Calculated properties

CdHgZn2Se4 (space group Cm)
functional: PET-MAD-S 1.6+D3(BJ) (machine-learned potential)
remark: without LO-TO splitting
top zone-centre optical mode: 213 cm⁻¹